| compound | space group | system | functional | remark | result |
|---|---|---|---|---|---|
| Mo(110), with half a layer of O in threefold hollows (2×1) | - | reaction MeOH → OMe* + H* (dissociative adsorption), 1.12 nm² cell | rev-vdW-DF2//r2SCAN+rVV10 | not checked against measurements | adsorption energy prior to reaction, negative for binding -0.86 eV; reaction energy with the separated reactants as the zero of energy, to the product -0.82 eV; product energy referenced to the separated reactants, at the energetically preferred site found -1.92 eV |
| Si(111), with one Cl on each top Si atom, after adsorbing 5.2 Cl per nm² | - | 1.15 nm² cell | r2SCAN+rVV10 | a rebuilt layer, which a real surface needn't reach; from a provisional projection | ICOHP_avg,before of retained Si–Si back bonds for surface Si that ends up bonded to 1 added Cl -5.51 eV; ⟨ICOHP⟩ of intact Si–Si backbonds, after modification, surface Si with 1 added Cl -5.47 eV |
| HNMe2 adsorbed on bare β-Mo2N(001) | - | coverage 0.69 per nm², intact | r2SCAN+rVV10 | the surface is metastable, as it has a lower form | min. d(N–Mo), adsorbate N to surface Mo 2.30 angstrom; maximum adsorption-induced C–N bond length change 0.022 angstrom; maximum adsorption-induced C–H bond length change -0.013 angstrom |
| CH3F/Co(0001) adsorption system | - | - | detailed balance with unit sticking on r2SCAN+rVV10//rev-vdW-DF2 | the same calculation in rev-vdW-DF2 missed its lab check on binding energies | log10(kd/s⁻¹) for desorption at 200 °C 11.3; log10(kd/s⁻¹) for desorption at 300 °C 11.7; log10(kd/s⁻¹) for desorption at 400 °C 12.0 |
| freestanding 1T-HfSe2 monolayer with one Se adatom | - | - | r2SCAN+rVV10 | - | most stable charge state for EF at midgap 0.00 e |
| AlClF adsorbate on γ-phase TiAl(110) with Al termination | - | - | r2SCAN+rVV10//rev-vdW-DF2 | the same calculation in rev-vdW-DF2 missed its lab check; the slab's lower magnetic state isn't used | energy of formation from Al(s), HCl(g), HF(g) and H2(g) -4.00 eV |
| ScCp3 adsorbed on α-cristobalite SiO2(101) with 4.9 single silanols per nm² | - | adsorbed without dissociation, 0.61/nm² | HSE06-D3//r2SCAN+rVV10 | the same calculation in r2SCAN+rVV10 missed its lab check; partly dissociated, with a bond stretched by over 18% | adsorption energy E_ads (negative = exothermic) -1.34 eV |
| Hf0.5Zr0.5O2 with the monoclinic P21/c structure and dual cation substitution by La (12.5%) and W (6.25%) | - | no applied stress, one SQS realization with cell contents Hf13Zr13La4W2O64 | DFT-HSE06 | not checked against measurements; the monoclinic phase is strongly distorted | calculated band gap (counting any defect levels) 4.35 eV |
| gas-phase DI channel e⁻ + SiH3SiH → 2e⁻ + Si(SiH3)⁺ + H | - | - | r2SCAN-D4//ωB97X-D3(BJ) | not checked against measurements | thermodynamic threshold energy at 0 K 10.95 eV |
| polar orthorhombic (Pca21) HfO2 with N on 3.12% of the anion sites and F on 3.12% of the anion sites | - | zero external stress, Hf32O60N2F2 periodic cell, one domain, index 1 for the long axis and 3 for the polar axis, pointing along P relative to fluorite | DFT-HSE06 | not checked against measurements | piezoelectric coefficient d33 -1.0 pm/V; piezoelectric coefficient d31 -3.8 pm/V; piezoelectric coefficient d32 -1.6 pm/V; piezoelectric coefficient d15 -3.4 pm/V; piezoelectric coefficient d24 5.1 pm/V; thin-film piezoelectric coefficient d33,f along c, substrate-clamped -2.43 pm/V |
| dissociative electron capture by RhH to give Rh + H⁻ in the gas phase | - | - | B2GP-PLYP-D3(BJ)//ωB97X-D3(BJ) | not checked against measurements; a ground state's spin is unsure; an atom's spin-orbit lowering may be too small | thermodynamic threshold energy at 0 K 2.25 eV |
| one Nb atom on free-standing monolayer 1T-PtS2 with one S vacancy in the upper face | - | where it lands from above, in a periodic sheet of 47 atoms | HSE06+rVV10 on r2SCAN+rVV10 geometries | - | energy of the highest occupied state referenced to the atom-side vacuum level -6.27 eV; LUMO energy relative to the vacuum level on the atom's side -4.22 eV |
| gaseous 1-dimethylamino-2-methyl-2-propanol (Hdmamp) | - | O atom (bonded to H and C), isolated molecule | r2SCAN+rVV10 | - | d_O-H 0.97 angstrom; d_O-C 1.43 angstrom |
| neutral Cs atom interacting with a neutral Hg atom in vacuum | - | different orbitals for different spins, lowest state found | scalar-relativistic r2SCAN | - | Nα − Nβ at R = 0.9 Å 1; Nα − Nβ at R = 1 Å 1; Nα − Nβ at R = 1.1 Å 1; Nα − Nβ at R = 1.2 Å 1; Nα − Nβ at R = 1.3 Å 1; Nα − Nβ at R = 1.4 Å 1 |
| amorphous HfO2 | - | one He atom, at one cell's lowest site, centred 2.31 Å from the nearest atom of the undisturbed glass, closest contact He to O 2.39 Å | rev-vdW-DF2 on r2SCAN+rVV10 geometries | not checked against measurements; a learned potential made the glass | E_sol (vs. free gas, < 0 if bound) 0.27 eV |
| a-Si3N4 surface bearing 4.3 NH2 groups and 4.3 NH groups per nm² | - | reaction N-H* + MoO2Cl2 → N-MoO2Cl* + HCl at a full inhibitor layer of butanoic acid (bound by nPrCOOH + NH2* → C4H7O2* + NH3; 4.3 per nm²), cell footprint 1.16 nm² | r2SCAN+rVV10 | one patch of a glass that a learned potential made; the slab has a lower form | Bader charge of the reacting N atom at the transition state -1.96 e; Bader charge of the reacting H atom at the transition state 0.42 e; Bader charge of the reacting Mo atom at the transition state 2.49 e; Bader charge of the reacting Cl atom at the transition state -0.53 e |
| α-aluminum(III) oxide | - | Sb_{Al} center, charge -1, spin 1/2, about C3 symmetry, nucleus: O with 3 Al at 1.80 to 1.90 Å, 2.61 Å from the atom with the most spin, mean of 3 alike | DFT-HSE06 | - | PAW-sphere p spin population of the atom 0.033 electrons |
| a free-standing (110) film of 7 cation layers cut from rock salt (Fm-3m) AlN | - | bare | r2SCAN+rVV10 | this method missed its lab check | Δd_1,2/d_bulk (cation layers counted from the surface, average of both surfaces) -15.2 %; Δd_2,3/d_bulk (cation layers counted from the surface, average of both surfaces) 8.1 %; Δd_3,4/d_bulk (cation layers counted from the surface, average of both surfaces) -1.9 % |
| the gas-phase dissociative ionization e⁻ + IrBr(CO) → IrBr + CO⁺ + 2 e⁻ | - | - | PBE0-D3(BJ)//ωB97X-D3(BJ) | not checked against measurements | thermodynamic threshold energy at 0 K 16.75 eV |
| reaction Ru(C6H6)(chd)(g) → Ru(s) + 2 C6H6(g) + H2(g) | - | chd: 1,3-cyclohexadiene | optB88-vdW//rev-vdW-DF2 | this method missed its lab check, putting depositions too far uphill | reaction energy without zero-point or thermal corrections -1.18 eV; Gibbs free energy of reaction at 200 °C and 1 bar partial pressure of each gas -2.71 eV; Gibbs free energy of reaction at 300 °C and 1 bar partial pressure of each gas -2.98 eV; Gibbs free energy of reaction at 400 °C and 1 bar partial pressure of each gas -3.25 eV |
| gas-phase dissociative ionization e⁻ + IrCp(CO)(PH3) → Ir(CO)(PH3)⁺ + Cp + 2 e⁻ | - | - | PBE0-D3(BJ)//ωB97X-D3(BJ) | not checked against measurements | thermodynamic threshold energy at 0 K 11.49 eV |
| monoclinic Hf0.5Zr0.5O2, space group P21/c, with Si substituted on 6.25% of the cation sublattice | - | epitaxially strained to the (111) plane of the polar phase at -1% biaxial strain, in its own lowest-energy orientation, single Hf15Zr15Si2O64 SQS | DFT-r2SCAN | not checked against measurements; the monoclinic phase is strongly distorted | direction-averaged clamped-strain static permittivity 23.8; εzz(0) at fixed strain, z along the film normal, long axis ≈55° and twofold axis ≈55° from z, z within its acute angle 21.0; mean optical dielectric constant 4.61; smallest principal value of εr^S (static) 16.4; intermediate principal static dielectric constant at constant strain 23.4; highest principal static relative permittivity at constant strain 31.7 |
| Ge | Fd-3m | B on Ge's site at the extrinsic stacking fault on (111), charge -1 | r2SCAN (VASP) | - | Bader charge on B at the site closest to the fault plane -0.3 e; d_min(B–Ge) at the site closest to the fault plane 2.155 angstrom; B off-site displacement (site nearest the fault plane) 0.00 angstrom; boron Bader net charge away from the fault (bulk-like site) -0.3 e; shortest B–Ge bond length far from the fault 2.156 angstrom; B off-site displacement (far from the fault plane) 0.00 angstrom |
| the gas-phase protolysis MoO2Br2 + H2O2 → MoO2(OOH)Br + HBr | - | - | PBE0-D3(BJ)//ωB97X-D3(BJ) | the same calculation in ωB97M-V missed its lab check on transition metals' reaction enthalpies | ΔH of reaction at 298 K 23.5 kJ mol⁻¹ |